Calculated properties

| Formula | Symmetry | Case | Theory | Remark | Result |
|---|---|---|---|---|---|
| Sn₄S₄Te₃Se | P3m1 | - | PBE+D3(BJ) | - | formation enthalpy -0.29 eV per atom |
| InGaAsP | Pmm2 | neutral Ga-on-As antisite (next to 4 Ga), 24-atom cell | revPBE | doubtful | cell spin magnetic moment 0.457 μB; highest spin magnetic moment among all atomic sites 0.127 μB |
| Cd₂Zn₂S₃Te (112̄0) surface | P3m1 | 10.1-Å-thick slab | PBE0+D3(BJ) | - | E_vac − E_CBM 3.21 eV |
| HfTi2VO8 | P2 | La substituting for Hf, 1 in 4 | DFT-PBEsol | doubtful | substitutional energy 1.18 eV |